Calculated properties

Zr3Cr2N5 [C2/m, No. 12], (100) facet, d_slab = 13.1 Å
functional: HSE06
density of states N(E) averaged over approximately EF ± 0.2 eV: 0.119 states/eV per atom
spin polarization near EF: -72.94 %
largest atomic spin magnetic moment: 2.978 μ_B

V3Cr5 [P4/mmm, No. 123]
functional: HISS
density of states N(E) averaged over approximately EF ± 0.2 eV: 0.476 states/eV per atom

SrPtAgGa2 [P4/nmm, No. 129], (100) facet, d_slab = 8.8 Å
functional: HSE12s
remark: doubtful
density of states N(E) averaged over approximately EF ± 0.2 eV: 0.487 states/eV per atom

ScIrBi [F-43m, No. 216], (110) facet, d_slab = 9.0 Å
functional: r2SCAN
density of states N(E) averaged over approximately EF ± 0.2 eV: 0.720 states/eV per atom

RuIrCu, (101) film, around 10 Å in thickness
functional: vdW-DF-C09
density of states N(E) averaged over approximately EF ± 0.2 eV: 0.984 states/eV per atom

VRh2Ga [P4/mmm, No. 123]
functional: r²SCAN+SOC
density of states N(E) averaged over approximately EF ± 0.2 eV: 0.631 states/eV per atom
⟨vF⟩: 4.659 10⁵ m/s

Pd2AuBi, (110) film, thickness of about 9 Å, with substitution of the outermost Au by Pt
functional: HSE12s
remark: doubtful
density of states N(E) averaged over approximately EF ± 0.2 eV: 0.350 states/eV per atom

Mg5AgSn4 [P4/mmm]
functional: HSE06
density of states N(E) averaged over approximately EF ± 0.2 eV: 0.346 states/eV per atom

MgY2Se3, (001) film, about 9 Å thick (on the ordered crystal's own axes), with Dy for the outermost Y
functional: LDA
density of states N(E) averaged over approximately EF ± 0.2 eV: 5.901 states/eV per atom
spin polarization near EF: -93.76 %
largest atomic spin magnetic moment: 4.433 μ_B

Nb2Pd [Fmmm, No. 69], (100) facet, d_slab = 7.2 Å
functional: HSE06
density of states N(E) averaged over approximately EF ± 0.2 eV: 0.702 states/eV per atom

Ca5LaN4 [C2/m, No. 12], (010) facet, d_slab = 7.2 Å
functional: PBEsol
density of states N(E) averaged over approximately EF ± 0.2 eV: 0.307 states/eV per atom

Ni2Si [P4/nmm, No. 129]
functional: r²SCAN+rVV10
density of states N(E) averaged over approximately EF ± 0.2 eV: 0.204 states/eV per atom

Ca3Au2AgIn3 [P-62m, No. 189], (10-10) facet, d_slab = 20.5 Å
functional: r²SCAN+SOC
remark: doubtful
density of states N(E) averaged over approximately EF ± 0.2 eV: 0.424 states/eV per atom

Ti2RuB2 [P4/mbm, No. 127], (100) facet, d_slab = 5.8 Å
functional: HSE06
density of states N(E) averaged over approximately EF ± 0.2 eV: 0.400 states/eV per atom

Ta8Co [I4/mmm], (110) surface, 20.3 Å film
functional: PBEsol
density of states N(E) averaged over approximately EF ± 0.2 eV: 0.938 states/eV per atom

Au6Ag2In [C2/m, No. 12]
functional: HSE06
remark: doubtful
density of states N(E) averaged over approximately EF ± 0.2 eV: 0.203 states/eV per atom

Ru2PtNi [R3m]
functional: r2SCAN
density of states N(E) averaged over approximately EF ± 0.2 eV: 1.239 states/eV per atom
⟨vF⟩: 3.777 10⁵ m/s

IrRhCoAl3 [P4mm, No. 99], (110) facet, d_slab = 8.3 Å
functional: HSEsol
density of states N(E) averaged over approximately EF ± 0.2 eV: 0.262 states/eV per atom
spin polarization near EF: -4.83 %
largest atomic spin magnetic moment: 1.557 μ_B

La2AgF8 [C2/m, No. 12], (010) facet, d_slab = 11.3 Å
functional: r2SCAN
density of states N(E) averaged over approximately EF ± 0.2 eV: 0.436 states/eV per atom

Ta5Pd [Cmmm, No. 65], (100) facet, d_slab = 9.2 Å
functional: r2SCAN
density of states N(E) averaged over approximately EF ± 0.2 eV: 1.049 states/eV per atom

Y2Ni2Te [P-6m2, No. 187], (11-20) facet, d_slab = 8.0 Å
functional: HSE06
density of states N(E) averaged over approximately EF ± 0.2 eV: 0.415 states/eV per atom

ZrCoGa [P-62m]
functional: optPBE-vdW
density of states N(E) averaged over approximately EF ± 0.2 eV: 0.698 states/eV per atom

Pd4AuZn5 [P4/mmm, No. 123], (110) facet, d_slab = 6.1 Å
functional: PBEsol
remark: doubtful
density of states N(E) averaged over approximately EF ± 0.2 eV: 0.286 states/eV per atom

CaAuZn3 [I4mm, No. 107]
functional: r2SCAN
density of states N(E) averaged over approximately EF ± 0.2 eV: 0.439 states/eV per atom